1. Al2GaPO7 in Cm: BEEF-vdW formation energy -2.57 eV per atom